an extra Cl atom in amorphous Mo2C (in one cell, at the highest saddle of the easiest endless path, with nearby atoms Mo 2.34, Mo 2.39, Mo 2.39, Mo 2.53, C 2.64, Mo 2.87 Å away) was studied in r2SCAN meta-GGA (remark: a learned potential made the glass; no mode is imaginary here, as the unstable one also moves the host), where its vibrational frequency of Cl in the fixed host (lowest of three modes) equals 257 cm⁻¹, its vibrational frequency of Cl in the fixed host (middle of three modes) equals 262 cm⁻¹ and its vibrational frequency of Cl in the fixed host (highest of three modes) equals 351 cm⁻¹.